Simulation summary

compound & system & method & Ir-C separation at the saddle point for the dissociating bond [Å] & magnitude of the TS imaginary frequency with the slab atoms held fixed [1/cm] & net Bader charge on the adsorbate in the activated complex [e] & zero-point energy correction to the forward activation energy [eV] \\
\hline
reaction Ir(hfac)(CO)2* → Ir(hfac)(CO)* + CO* on Ir(211) precovered with 1.1 hfac per nm² & 1.82 nm² cell, hfac: hexafluoroacetylacetonate & rev-vdW-DF2 & 2.28 & 125 & -0.80 & -0.01 \\